DFT results

Ta5Ge3 (I4/mcm) by r2SCAN => first moment of the normalized tantalum partial phonon density of states 134 cm-1, first moment of the normalized germanium partial phonon density of states 223 cm-1
lanthanum molybdenum sulfide (R-3, #148) by r2SCAN => first moment of the normalized lanthanum partial phonon density of states 81 cm-1, first moment of the normalized molybdenum partial phonon density of states 224 cm-1, first moment of the normalized sulfur partial phonon density of states 273 cm-1